First-principles data

PBEsol gives NaAgP4Bi2Se12 (No. 1) (remark: doubtful: it includes the strain energy of another functional's geometry) an energy of mixing from NaP2BiSe6 and AgP2BiSe6 in the P21 structure of 1.890 meV/atom.